Calculated properties

Crystal & Space group & System & Functional & Remark & Result \\
\hline
interstitially N-doped Σ3 (111)[1-10] symmetric tilt GB in bcc Mo & - & one N per 0.17 nm² of grain boundary, 0 K tensile test along the boundary normal without Poisson contraction, 30-site bicrystal, smallest width 4.5 Å, boundary separation 14 Å, strain referenced to the pristine bicrystal length, tensile positive & PBEsol & not fully relaxed; a rearranged structure's, as it has already given way in part & axial stress at an applied strain of 21.75% 25.7 GPa; axial stress at an applied strain of 22.5% 24.8 GPa; axial stress at an applied strain of 24% 26.0 GPa \\
gaseous TaCl3Br2 & - & name: dibromotrichlorotantalum & ωB97M-V//ωB97X-D3(BJ) & - & Br 4p character of the orbital vacated on vertical ionization 70 %; Cl 3p character of the orbital vacated on vertical ionization 30 %; root-mean-square orbital radius r_rms of the electron removed by vertical ionization 2.1 Å \\
m-ZrO2 & - & In interstitial, at the energy minimum of the migration path & PBEsol & a rival form or path lies close; not checked against measurements & lowest principal value of the defect elastic dipole, q = +3, Fermi energy at the valence-band maximum (expansion positive) 4.1 eV; P2 (principal elastic dipole components ordered P1 ≤ P2 ≤ P3, positive = expansive), q = +3, EF = E_VBM 17.1 eV; largest elastic dipole eigenvalue at charge +3, Fermi energy at the valence-band maximum (positive if the lattice expands) 26.3 eV \\
4H-SiC & P63mc & vacancy–B complex (V_Si–B_Si), Si(h)–Si(h) pair, M = 1 μB (q = 0), M = 0 μB (q = -1) & r²SCAN & the same atoms are lower as another defect; may be a broken-symmetry spin state; the spin is unsure; such values missed their lab check & structural relaxation energy of the q = 0 state from the atomic positions of the q = -1 state 0.32 eV; Huang–Rhys factor on the q = 0 potential energy surface, starting from the q = -1 structure 6.4; ħΩ (charge 0, 0/-1 configuration coordinate) 41 meV; structural relaxation energy of the q = -1 state from the atomic positions of the q = 0 state 0.43 eV; Huang–Rhys factor on the q = -1 potential energy surface, starting from the q = 0 structure 6.7; ħΩ (charge -1, 0/-1 configuration coordinate) 57 meV \\
amorphous phase of Zr2Al2O7 & - & reaction Zr-O + H2O → Zr-OH + H-O of one molecule with one Zr-O bond, at one 2.28 Å bond picked as typical, with the attacked Zr bonded to 8 O, and the leaving O to 2 Al and 2 Zr at angles of 99°, 102° and 135° to the bond, in the product & r²SCAN+rVV10 & a learned potential made the glass; other bonds change too; the attacked bond doesn't fully break & net Bader charge of the zirconium atom under attack 2.66 e; atoms-in-molecules (AIM) net charge of the leaving oxygen -1.44 e; Bader charge of the molecule-derived O -1.36 e; net Bader charge on the transferring H 0.62 e \\
the reaction Ni(tmeda)Cl2* + Al(C2H5)3* → Ni(tmeda)Cl* + Al(C2H5)3Cl* on Al/Ni-terminated NiAl(110) & - & tmeda: tetramethylethylenediamine & harmonic transition-state theory on r²SCAN+rVV10//rev-vdW-DF2 & the same calculation in rev-vdW-DF2 missed its lab check on barriers; only an estimate, as no saddle converged; further bonds break past the saddle & log10 of the forward reaction rate per site in s⁻¹ at unit coverages and 200 °C 5.6; log10 of the forward reaction rate per site in s⁻¹ at unit coverages and 300 °C 6.7; log10 of the forward reaction rate per site in s⁻¹ at unit coverages and 400 °C 7.5; log10 of the reverse rate coefficient in s⁻¹ per surface site at 300 °C, for unit coverages of the reacting species 4.0 \\
zinc-blende SiGe & F-43m & Zn migration by the interstitial mechanism, an ordered alloy, path: the lowest for long-range travel, charge +2 & r²SCAN & a rival form or path lies close; not checked against measurements & ΔVm (> 0 if the migration barrier rises under compression) 3.7 Å^3; strain derivative of the migration barrier for biaxial strain in the (001) plane (tensile positive) -25 meV/%; min. dE_m/dε over orientations (uniaxial stress ∥ [110], tensile ε > 0) -18 meV/%; maximum strain derivative of the migration barrier over orientations, uniaxial stress along [110] (tensile strain positive) -7 meV/% \\
SrAu2Ge2 & I4/mmm & r2SCAN-optimized geometry & LAK + Boltzmann transport with a constant mean free path & the same calculation in r2SCAN missed its lab check & weak-field ordinary Hall coefficient at 295 K with the magnetic field along the a axis 1.33 ×10⁻¹⁰ m³/C; low-field ordinary Hall coeff. (295 K, B ∥ c, n-type negative) -2.44 ×10⁻¹⁰ m³/C; directionally averaged low-field Hall coefficient R0 at T = 295 K 0.074 ×10⁻¹⁰ m³/C \\
InP & F-43m & sheared along [1-10] on (110), cell otherwise free to relax & r²SCAN & - & d(In–P) of the most stretched bond at shear strain γ = 17.5% 2.567 Å; d(In–P) of the most stretched bond at shear strain γ = 21% 2.571 Å; d(In–P) of the most stretched bond at shear strain γ = 24.5% 2.575 Å; d(In–P) of the most stretched bond at shear strain γ = 28% 2.580 Å; d(In–P) of the most stretched bond at shear strain γ = 31.5% 2.585 Å; d(In–P) of the most stretched bond at shear strain γ = 35% 2.591 Å \\
Si(110), with one H on each top Si atom & - & etch step (*Si)(*SiH)2SiF + HF(g) + H2O(g) → (*SiH)2SiF2 + *SiH + H2O(g) (HF breaking the Si-Si back bond, with H2O as the proton's relay), 1.25 nm² cell & HSE06-D3(BJ)//r²SCAN+rVV10 with a ωB97M-V cluster correction & not checked against measurements & total binding energy of the two coadsorbed reactants relative to the free molecules and surface (negative if bound) -0.74 eV; overall reaction energy (isolated reactants to isolated products) -1.02 eV; ΔE (separated reactants → adsorbed products) -1.21 eV; desorption energy of the gas-phase product 0.20 eV \\
HfO2/SiO2 on Si(001) & - & O atom (bonded to 2 Si at 1.65 to 1.66 Å with an angle of 141°; 2.1 Å from the defect's centre; 0.1 Å into the Si from the Si/SiO2 interface at the channel's upper face) at a Si dangling bond (backed by two Si and one O) with added F (charge 0; 0.2 Å into the Si from the Si/SiO2 interface at the channel's upper face) in a stack & r²SCAN ΔSCF on HSE06 geometries & atoms' shifts narrowly missed their lab check; one small model of the interface; includes this model's interface dipole & O 1s CLS vs. the average BE in the interior of the defect-free a-SiO2 layer atop the channel -0.82 eV \\
HfZrO4 & Pc & substitutional Cu on the Hf site, total spin moment of 3 μB in the +2 charge state and 4 μB in the +1 charge state, with a metastable structure in the +2 charge state & HISS & the same atoms are lower as another defect; may be a broken-symmetry spin state; one charge is never the lowest (negative U); the spin is unsure; the host also self-traps holes; such values missed their lab check & E_abs for hole photoemission to the valence band from q = +2 (vertical) 2.29 eV \\